Calculated properties

formula & symmetry & case & functional & remark & calculated band gap [eV] & observed \\
\hline
CdLa2O6Pt & R-3, no. 148 & +2.4% uniaxial strain along [1-100], other dimensions held & evGW@r2SCAN & - & 3.98 & - \\
Co3Fe3MnPt & P4mm, no. 99 & - & PBEsol+DMFT & not the ground state & 0.00 & - \\
CMgN2 & C2/m, no. 12 & - & HSE06 & - & 4.98 & - \\
CuKS3U & Cmcm, no. 63 & +1.5% uniaxial strain along [001], other dimensions held & HSE06 & doubtful & 2.18 & - \\
HgS3SeZn3 & Amm2, no. 38 & - & r²SCAN & - & 1.38 & - \\
Al4AsP3 & R3m, no. 160 & on the lattice of Ga4P3As & TASK & - & 2.20 & - \\
C6H22Br4N2Sn & P-1, no. 2 & at 1 GPa & RS-DDH & - & 6.54 & - \\
Si2Ta & Pnma, no. 62 & - & MS0 & - & 0.00 & Si2Ta (P6222): band gap 0 eV (a metal, no gap) \\
H6Mg2Pb & P-31m, no. 162 & - & PBEsol & - & 0.43 & - \\
Nb2Ti & Cmcm, no. 63 & -2% biaxial strain in the (100) plane & r2SCAN+SOC & - & 0.00 & - \\
SrPtGe2 & R-3m & - & r²SCAN & - & 0.00 & - \\
MoO12W3 & I4mm, no. 107 & +1% biaxial strain in the (110) plane & HSE06 & - & 1.46 & - \\